* O vacancy holding two H in amorphous InGaZnO$_4$ (cooled at 270 K/ps), avg. over sites: HISS (remark: a learned potential made the glass; not checked against measurements) reaction energy per H of filling the vacancy from H2 gas (negative if favourable) (charge 0 when empty and 0 when filled, Fermi level at the conduction band minimum) 0.04 eV, reaction energy per H of filling the vacancy from H2 gas (negative if favourable) (charge +2 when empty and 0 when filled, Fermi level at the conduction band minimum) -0.32 eV
* O vacancy with one H inside, in amorphous InGaO (cation ratio In:Ga = 1:1), avg. over sites: DFT-r2SCAN (remark: a learned potential made the glass; not checked against measurements) reaction energy per H of filling the vacancy from H2 gas (negative if favourable) (charge 0 when empty and +1 when filled, Fermi level at the conduction band minimum) -0.46 eV, reaction energy per H of filling the vacancy from H2 gas (negative if favourable) (charge +2 when empty and +1 when filled, Fermi level at the conduction band minimum) -0.13 eV